Calculated properties

According to DFT (PBE), Nb4C3N in Pmm2 has a calculated Eg of 0.00 eV.